DFT results

formula	symmetry	method	remark	magnetic moment [μB/atom]
Y6NiPt7	R-3	DFT (r2SCAN)	-	0.0
PdCu6Au5	P4/mmm	DFT (r2SCAN)	-	0.0
Ca8VMo7O32	P-4	r2SCAN+U	the magnetic order is undecided	0.0
Dy2Mg2NiCuBi4	Pmm2	HSE06+D3	4f moments left out	0.0
Hf4Ta2C5	C2/m	DFT (r2SCAN)	-	0.0
KTlLa4O4Te3	P4/mmm	DFT (r2SCAN)	-	0.0
Hf4Ti3In2PbB6N2	R-3m	DFT (r2SCAN)	-	0.0
CoTcN2	P-6m2	DFT (r2SCAN)	the magnetic order is undecided	0.0
Ni2Cu4Sn5	C2/c	DFT (LDA)	-	0.0
Os3As2S4	P21/c	DFT (r2SCAN)	-	0.0
Na4LiCu5O6F2	P21/m	r2SCAN+U	the magnetic order is undecided	0.1
Y2ScIrO6	P21/c	DFT (r2SCAN)	-	0.0
Zn2SeS	I-42d	DFT (r2SCAN)	-	0.0
SiN	P-3m1	DFT (r2SCAN)	-	0.0
Ba4Ta6O19	I23	DFT (r2SCAN)	-	0.0
YHf2N3	P-3m1	DFT (PBEsol)	-	0.0
SrCu2ZnSe3	Pnma	DFT (r2SCAN)	-	0.0
BAsO3	R3c	hybrid DFT (HSE06)	-	0.0
Na4SnS4	P-421c	r2SCAN+rVV10	-	0.0
Ba2SrBeO4	P21/c	r2SCAN+rVV10	-	0.0
PtCu8	P-3m1	DFT (r2SCAN)	-	0.0
Ca2Lu2O5	R-3m	hybrid DFT (HSE06)	-	0.0
PtRuP8F24	Cmm2	HSE06+D3	the magnetic order is undecided	0.1
MgHg2	R3m	vdW-DF-cx	-	0.0